Simulation summary

Calculations on β-KBH₄ with LAK yield a theoretical smallest direct gap of 6.511 eV.

Calculations on the Cu1 Te8 V4 (001) surface (F4̄3m) (10.7 Å thick) with r²SCAN yield a work function of 5.17 eV.

Calculations on chromium incorporated on the vanadium sublattice (Cr_V) in hexagonal VB₂ (1 out of 8) with MS-B86bl yield a density of states within about 0.4 eV of the Fermi level of 0.384 states/eV per atom.

With r2SCAN+SOC, we obtain for the (100) surface of Cu2SnTe3 (Imm2) (4.3 Å film) an electron affinity of 4.19 eV.

Calculations on a neutral V-on-Ti antisite in TiV2N (P4/nmm) (32-atom cell) with PBEsol yield a density of states within about 0.4 eV of the Fermi level of 0.803 states/eV per atom.

Calculations on the (110) surface of CaInBr3 (Cmcm) (8.0 Å film) with r²SCAN yield a surface energy of 0.25 J/m².

With vdW-DF2, we obtain for the (010) surface of Ti6TaIn5 (Cmmm) (19.7 Å film) (remark: doubtful: it includes the strain energy of another functional's geometry) a surface energy of 0.85 J/m².

Calculations on Cu1 Pt2 Ru5 Zn2 (C2) with HSE06 yield a theoretical band gap of 0.00 eV.

Calculations on the Au2 Pt3 (0001) surface (R3̄m) (11.6 Å thick) with PBEsol yield a surface energy of 1.68 J/m².

Calculations on aluminum incorporated on the germanium sublattice (Al_Ge) (site 1 of 2) in Bi1 Ga1 Ge2 Te5 (R3m) (x_Al = 12.5%) with r2SCAN+rVV10 yield a density of states within about 0.4 eV of the Fermi level of 0.306 states/eV per atom.

With PBEsol, we obtain for a (11-20) film of InGaTe (about 8 Å thick) a density of states within about 0.2 eV of the Fermi level of 0.302 states/eV per atom.

With BEEF-vdW, we obtain for the (10-10) surface of Ti5Si (R32) (4.3 Å film) (remark: doubtful: it includes the strain energy of another functional's geometry) a surface energy of 1.91 J/m².

With r²SCAN, we obtain for neutral sulfur on the tantalum site (S_Ta) (site 1 of 2) in Mo1 S8 Ta2 V1 (Pmm2) (vs. pure elements, 24 atoms/cell) (remark: doubtful: it includes the strain energy of another functional's geometry) a defect formation energy of 6.21 eV.

With LDA, we obtain for a neutral Cu vacancy in SrCuTiH6 (F-43m) (36-atom cell) a density of states within about 0.4 eV of the Fermi level of 0.617 states/eV per atom, a spin polarisation near the Fermi level of 56.36 %, a net spin moment of the cell of 3.255 μB and a largest spin moment on one atom of 0.551 μB.

Calculations on nickel incorporated on the cobalt sublattice (Ni_Co) in Co1 Ir1 Mo2 (P4/mmm) (1 out of 8) with HSE06 yield a density of states within about 0.4 eV of the Fermi level of 0.462 states/eV per atom.

Calculations on the neutral carbon self-interstitial (Cᵢ) in B1 C1 Co1 La1 (P4/nmm) (32 atoms per supercell) with PBEsol yield a density of states within about 0.4 eV of the Fermi level of 0.786 states/eV per atom, a net spin moment of the cell of 0.000 μB and a largest spin moment on one atom of 0.000 μB.